DFT results

CsCdAs (P63/mmc) by Slack's formula on r2SCAN+rVV10's elastic constants -> lattice thermal conductivity at 300 K by Slack's formula 3.7 W/(m K)
RbVCl3 (No. 194) by Slack's formula on r2SCAN+rVV10's elastic constants -> lattice thermal conductivity at 300 K by Slack's formula 0.3 W/(m K)